First-principles data

amorphous Al2O3 with 7.2 OH per nm², reaction O-H* + MoF6 → O-MoF5* + HF at a full inhibitor layer of butylphosphonic acid (bound by BuPO3H2 + OH* → PC4H10O3* + H2O; 5.4 per nm²), less one molecule per cell,, 1.11 nm² cell
functional: r2SCAN+rVV10
remark: one patch of a glass that a learned potential made; the reference layer relaxed to a lower form; the slab has a lower form
H–F distance between the reacting atoms in the transition state: 1.12 Å
Mo–O distance between the reacting atoms in the transition state: 1.94 Å
O–H distance between the reacting atoms in the transition state: 1.22 Å
Mo–F distance between the reacting atoms in the transition state: 2.31 Å

TiN(100) (clean surface), reaction [C6H5N]H* + MoF6 → [C6H5N]MoF5* + HF at a full inhibitor layer of aniline (bound by aniline → C6H6N* + ½ H2; 4.5 per nm²), less one molecule per cell,, 1.78 nm² cell
functional: r2SCAN+rVV10
H–F distance between the reacting atoms in the transition state: 1.00 Å
Mo–N distance between the reacting atoms in the transition state: 2.04 Å
N–H distance between the reacting atoms in the transition state: 1.52 Å
Mo–F distance between the reacting atoms in the transition state: 2.47 Å